Task: estimate the r2SCAN+rVV10 result for the cubic ThGe (100)/trigonal CaMg2Bi2 (0001) interface.
Answer: minimum interfacial distance 2.63 Å and interface dipole (ID) 0.113 eV

Q: What does r2SCAN+rVV10 give for Fm-3m Rh(111) on P-3m1 Ba3MgNb2O9(11-20)?
A: The minimum interfacial distance is 2.03 Å and the interface dipole (ID) is 1.52 eV.

Q: What does r2SCAN+rVV10 give for I4/mmm Pt2Si(100) on R-3m Ba3V2O8(0001), fit 4?
A: The minimum interfacial distance is 3.05 Å and the interface dipole (ID) is 1.39 eV.

Q: What does r2SCAN+rVV10 give for the hexagonal Mg (0001)/orthorhombic PdP2O6 (210) interface?
A: The minimum interfacial distance is 1.97 Å and the interface dipole (ID) is -3.73 eV.

Q: What does r2SCAN+rVV10 give for the tetragonal Nb3Si2 (110)/cubic KMgF3 (110) interface?
A: The minimum interfacial distance is 1.83 Å and the interface dipole (ID) is 1.34 eV.

Task: estimate the r2SCAN+rVV10 result for I4/mmm MoSi2(001) on I4/mmm CaO2(001).
Answer: minimum interfacial distance 1.56 Å and interface dipole (ID) -0.988 eV

Task: estimate the r2SCAN+rVV10 result for the monoclinic TaAs2 (20-1)/tetragonal FeF2 (110) interface.
Answer: minimum interfacial distance 2.21 Å and interface dipole (ID) 0.725 eV

Q: What does r2SCAN+rVV10 give for Pm-3m CuAu3(110) on F-43m SiGe(110)?
A: The minimum interfacial distance is 2.43 Å and the interface dipole (ID) is -0.0792 eV.

Q: What does r2SCAN+rVV10 give for the tetragonal In (101)/tetragonal BaTiO3 (100) interface?
A: The minimum interfacial distance is 2.36 Å and the interface dipole (ID) is -0.225 eV.

Q: What does r2SCAN+rVV10 give for the cubic GeTe (100)/cubic InP (100) interface, fit 2?
A: The minimum interfacial distance is 2.38 Å.

Q: What does r2SCAN+rVV10 give for the monoclinic NbAs2 (001)/rhombohedral Ba3P2O8 (0001) interface?
A: The minimum interfacial distance is 2.27 Å and the interface dipole (ID) is 3.73 eV.

Task: estimate the r2SCAN+rVV10 result for the cubic Ca (100)/rhombohedral CaCO3 (10-14) interface.
Answer: minimum interfacial distance 2.36 Å and interface dipole (ID) 1.24 eV